First-principles data

[DFT (r2SCAN)] oxygen vacancy with incorporated hydrogen near the interface between amorphous Hf0.5Zr0.5O2 and the amorphous SiO2 beneath it, d_int = 0.3 Å (in a-Hf0.5Zr0.5O2, from interface #1) (remark: one site in one model; one charge is only metastable; the passivant doesn't stay bonded at the defect; includes a wider rearrangement of the stack; the same calculation in HSE06 missed its lab check): transition level above valence band of amorphous Hf0.5Zr0.5O2 (+2/+1) = -0.60 eV